Calculated properties

- supported Al_3 cluster on a single layer of MoSe₂, most stable structure that is 3D or stands on the surface: r2SCAN+rVV10 minimum Al-Al interatomic distance in the cluster 2.56 angstrom, shortest adsorbate–Se(surface) distance 2.56 angstrom, net atomic charge summed over the cluster, Bader method 1.14 e, cluster net spin magnetic moment from Hirshfeld analysis 0.5 μ_B, cluster adhesion energy referenced to the unrelaxed gas-phase cluster in its supported shape (positive means bound) 1.13 eV
- a-InGaZnO (In:Ga:Zn = 2:3:1), O atom (neighbours Ga at 1.82 Å (which has 4 O), Ga at 1.86 Å (4 O), In at 2.19 Å (5 O); 3.24 Å from the defect) at an O vacancy holding one H (charge -1; as H on metal; the missing O was bonded to 1 In, 1 Ga and 2 Zn; nearest metals Zn at 1.8 Å, Zn at 1.9 Å, Ga at 2.1 Å, In at 2.4 Å and In at 3.4 Å): HSE06 on r2SCAN geometries (remark: such values missed their lab check; a learned potential made the glass; metals trap two of the electrons, and in HSE06 such forms are almost never as stable as charge +1) ¹⁷O QCC (C_Q) 4.75 MHz, EFG tensor asymmetry 0.65
- cubic ScAl [Pm-3m], free-standing [100] nanowire (d = 0.6 nm), 5 atoms/cell, cell formula Al₃Sc₂: DFT-r2SCAN (remark: magnetic here, unlike the bulk, perhaps spuriously) average relaxation-induced bond strain with respect to the ideal as-cut geometry -2.7 %, largest center-to-center distance between atoms across the nanowire 5.0 angstrom
- S_Si at the (103)[010] symmetric tilt grain boundary in C11b WSi₂, solute coverage of one atom per 1.00 nm²: RPBE (remark: not checked against measurements) ΔE_seg for the lowest-energy segregation site, bulk WSi₂ substitutional reference (negative = attractive) -0.85 eV
- gas-phase dissociative ionization e⁻ + AlH(NMe2)2 → AlH(NMe2) + NMe2⁺ (rearranged) + 2 e⁻: ωB97M-V//ωB97X-D3(BJ) (remark: not checked against measurements) thermochemical threshold E_th(0 K) 9.75 eV
- indium gallium oxide (amorphous, 2 In per 1 Ga), O atom (neighbours Ga at 1.84 Å (which has 4 O), In at 2.18 Å (6 O), In at 2.26 Å (5 O); 2.58 Å from the defect) at interstitial H (charge -1; as H on metal; nearest metals Ga at 1.6 Å, In at 2.5 Å, In at 2.8 Å, In at 3.0 Å and Ga at 3.2 Å): DFT-r2SCAN (remark: not checked against measurements; a learned potential made the glass; usually not the lowest form at this charge; without the cell's charged background, about 0.2 eV higher per unit of positive charge; with the core hole its sign may differ) initial-state ΔBE(O 1s) vs. the O mean in the defect-free film 0.12 eV, initial-state contribution to the O 1s binding energy shift, referenced to the same atom with no defect present -0.72 eV
- gallium zinc oxide (amorphous, 5 Ga per 1 Zn), O atom (bonded to 3 Ga at 1.86 to 1.95 Å), melt-quench model no. 7, without defects: DFT-r2SCAN (remark: such values missed their lab check; a learned potential made the glass) ¹⁷O QCC (C_Q) 6.32 MHz, EFG tensor asymmetry 0.67
- cerium-doped wurtzite ZnO (2.08% of the cation sites) with 2.08% compensating cation vacancies, zero external stress, random alloy modelled by one Zn₄₆CeO₄₈ SQS: DFT-r2SCAN (remark: not checked against measurements) longitudinal bulk acoustic wave velocity along the c axis, open circuit 6.33 km/s